Simulation summary

Pb2(CO3)Cl2 in P4/mbm / HSE06 / electronic permittivity 4.16 / refractive index 2.04 / birefringence 0.015 / reflectance below the gap 0.117 / electronic polarisability 18.2 Å³ per formula unit; vs lab value: refractive index = 2.12 (phosgenite, at 589 nm, mean refractive index), size of the birefringence = 0.028 (phosgenite, at 589 nm)
Cs3SbS4 in Pnma / r2SCAN and r2SCAN+rVV10 / electronic permittivity 3.57 / ionic permittivity 3.66 / refractive index 1.89 / birefringence 0.016 / reflectance below the gap 0.095 / electronic polarisability 31.5 Å³ per formula unit
BaGa2SiS6 in P1 / HSE06 / electronic permittivity 4.93 / refractive index 2.22 / birefringence 0.057 / reflectance below the gap 0.144 / electronic polarisability 31.5 Å³ per formula unit
RbCa(CO3)F in P-62m / r²SCAN / electronic permittivity 2.34 / ionic permittivity 5.09 / refractive index 1.53 / birefringence 0.109 / reflectance below the gap 0.044 / electronic polarisability 7.92 Å³ per formula unit